* SiN<sub>2</sub> [Pa-3], Ag substitutional on Si, 1 in 16: r2SCAN+D4 substitution energy 8.43 eV
* Zr<sub>5</sub>Te<sub>6</sub> [P-3m1], Na substitutional on Zr (site 1 of 4), 1 in 15: DFT-HSE06 substitution energy 1.46 eV
* Ga<sub>4</sub>In<sub>2</sub>As<sub>5</sub>Sb [C2], Te substitutional on As (site 1 of 3), 1 in 10: DFT (LDA) (remark: doubtful: it includes the strain energy of another functional's geometry) substitution energy 0.44 eV
* zinc-blende AlAs [F-43m], Ni substituting for Al, 1 in 16: DFT-r2SCAN substitution energy 2.41 eV
* Y<sub>8</sub>Ge<sub>5</sub>S [I-4], As substitutional on Ge (site 2 of 2), 1 in 10: DFT-HSE06 substitution energy -1.03 eV
* AlZn<sub>2</sub>Pt<sub>5</sub> [Pbam], Au substitutional on Pt (next to 1 Al, 7 Pt and 4 Zn), 1 in 20: r2SCAN+SOC (remark: doubtful: it includes the strain energy of another functional's geometry) substitution energy 0.33 eV
* Rb$_2$LiAsO$_4$ [Cmc2$_1$], oxygen-site fluorine (site 3 of 3), sublattice concentration 1/24: optB88-vdW (remark: doubtful: it includes the strain energy of another functional's geometry) substitution energy -0.36 eV
* antiperovskite SnBa<sub>3</sub>O [Pm-3m], Si substitutional on Sn, 1 in 7: PET-MAD-S 1.6 (machine-learned potential) substitution energy 1.44 eV